DFT results

When an In atom (bonded to 6 O; 3.99 Å from the defect) at an O vacancy holding one H (charge +1; as H on metal; the missing O was bonded to 1 In, 1 Ga and 2 Zn; nearest metals Zn at 1.6 Å, In at 2.2 Å, Zn at 2.6 Å, Ga at 3.1 Å and In at 3.4 Å) in amorphous InGaZnO$_{4}$ generated with a cooling rate of 270 K/ps is calculated with LAK on r2SCAN geometries (remark: such values missed their lab check, which had only other elements; a learned potential made the glass; includes a lasting rearrangement of the glass), the ¹¹⁵In quadrupole coupling C_Q (eQV_zz/h) is 231 MHz.